Calculated properties

crystal	space group	case	theory	remark	result
Pt2CuAgGa4	#6	fixed Pt2AgAuGa4 cell	GGA-PBEsol	-	average distance from each atom to its closest neighbor 2.540 Å; mean bond length between the Cu site and its 10 nearest neighbours 2.768 Å
Au3Mg4	#139	ε_biax = +3.6% in the (110) plane, all other strains zero	r²SCAN	-	average distance from each atom to its closest neighbor 2.787 Å; minimum distance from Au to its nearest neighbors 2.703 Å; distance from gold to the furthest atom in its first coordination sphere 3.599 Å
RaAg2SiS4	#23	shear strain of +3.6% between the [010] and [001] directions	HSE	-	average distance from each atom to its closest neighbor 2.371 Å; minimum distance from Ag to its nearest neighbors 2.521 Å; distance from silver to the furthest atom in its first coordination sphere 2.526 Å
hexagonal GST147	#164	shear strain of +3% between the [0001] and [1-100] directions	r2SCAN+rVV10	-	average distance from each atom to its closest neighbor 2.996 Å; minimum distance from Te to its nearest neighbors 2.965 Å; distance from tellurium to the furthest atom in its first coordination sphere 3.181 Å
Mg2Cd3ZnS6	#10	uniaxial [001] strain of -3%	r²SCAN	doubtful: the cell's symmetry or starting geometry may have kept it from a lower structure	average distance from each atom to its closest neighbor 2.605 Å; minimum distance from Cd to its nearest neighbors 2.619 Å; distance from cadmium to the furthest atom in its first coordination sphere 2.680 Å
silver gallium disulfide	#160	fixed AgAlS2 cell	HSE	-	average distance from each atom to its closest neighbor 2.416 Å; mean bond length between the Ga site and its 6 nearest neighbours 2.438 Å
Mg2HfAl	#123	fixed Mg2HfIn cell	r²SCAN	-	average distance from each atom to its closest neighbor 3.058 Å; mean bond length between the Al site and its 12 nearest neighbours 3.099 Å
ZrW2C3	#71	fixed ZrTa2C3 cell	r²SCAN	-	average distance from each atom to its closest neighbor 2.220 Å; mean bond length between the W site and its 6 nearest neighbours 2.253 Å
Cs2GeCl3Br	#107	fixed Cs2SnCl3Br cell	r²SCAN	-	average distance from each atom to its closest neighbor 2.973 Å; mean bond length between the Ge site and its 6 nearest neighbours 2.761 Å
Al5N3PAs	R3m	on the lattice of Ga5N3PAs	r²SCAN	-	average distance from each atom to its closest neighbor 2.043 Å; average first-shell bond length around the Al site 2.111 Å
FeI3	P63/mcm	on the lattice of RuI3	r2SCAN+rVV10	-	average distance from each atom to its closest neighbor 2.744 Å; mean bond length between the Fe site and its 6 nearest neighbours 2.744 Å
Cd5ZnSSe5	P3m1	-3% biaxial strain in the (0001) plane, other dimensions held	HSE	-	average distance from each atom to its closest neighbor 2.546 Å; minimum distance from S to its nearest neighbors 2.458 Å; distance from sulfur to the furthest atom in its first coordination sphere 2.509 Å
ordered In0.625Ga0.375Se	#6	fixed In5Ga3S8 cell	GGA-PBEsol	-	average distance from each atom to its closest neighbor 2.509 Å; mean bond length between the Se site and its 3 nearest neighbours 2.573 Å
Ni3Ge	#74	fixed Pt3Ge cell	r²SCAN	-	average distance from each atom to its closest neighbor 2.511 Å; average first-shell bond length around the Ni site 2.802 Å
Ir2Pd2CoNi3Si4	#42	shear strain of +2.25% between the [010] and [100] directions	r²SCAN	-	average distance from each atom to its closest neighbor 2.303 Å; minimum distance from Co to its nearest neighbors 2.236 Å; distance from cobalt to the furthest atom in its first coordination sphere 2.502 Å
red copper oxide	#224	shear strain of +2.25% between the [110] and [001] directions	HSE	-	average distance from each atom to its closest neighbor 1.853 Å; minimum distance from O to its nearest neighbors 1.852 Å; distance from oxygen to the furthest atom in its first coordination sphere 1.856 Å